β-Si3N4(0001) with 6.0 NH2 and 6.0 NH per nm², C atom (in a molecule with no bond to the surface; bonded to 3 H and C; one of 4 alike) of intact adsorbed SiH2(NEt2)2, coverage 0.67 per nm²; PBEsol ΔSCF on r2SCAN+rVV10 geometries (remark: not checked against measurements); ΔBE(C 1s) relative to the C bonded to 3 H and C in gaseous bis(diethylamino)silane -0.99 eV
SiC (silicon carbide) (P6₃mc), (0001) slab, 6H polytype, 30.2 Å slab, relaxed in the 1×1 cell, cut between atomic planes 1.89 Å apart, with Si outermost on one side and C on the other, on the side cut with C outermost, for the outermost C atom; r2SCAN (remark: may depend on the slab's thickness); atomic displacement along the outward surface normal from the bulk-truncated position -0.16 Å; lateral displacement relative to the bulk-terminated position 0.00 Å; net Bader charge -2.21 e; d_min(C-Si) 1.826 Å; on-site magnetic moment m 0.43 μ_B